First-principles data

Zr grain boundary diffusion along the Σ9 (221)[1-10] symmetric tilt boundary in fcc Cu by RPBE (remark: the same calculation in r2SCAN missed its lab check; may depend on the cell's width) → migration energy of the Zr–vacancy pair on Cu sites along [11-4] 1.57 eV, energy barrier for Zr interstitial or interstitialcy migration along [1-10] 0.55 eV